Computed values

crystal	space group	case	functional	result
BiNa3As6Se12	P-3	-	hybrid DFT (HSE06)	calculated min. direct gap 1.928 eV; directional harmonic mean hole mass ⟨1/m_h*⟩⁻¹ 0.848 mₑ
C12H4N2Se2	P-1	on the lattice of C12H4N2S2	SG4	calculated min. direct gap 0.334 eV
PbBPO5	P3121	+2.4% biaxial strain in the (10-10) plane, other dimensions held	hybrid DFT (HSE06)	calculated min. direct gap 5.875 eV; 50th-percentile optical transition energy 11.59 eV
Ga2ZnS2TeSe	P1	+1.6% uniaxial strain along [001], other dimensions held	RS-DDH	calculated min. direct gap 2.397 eV; 50th-percentile optical transition energy 5.974 eV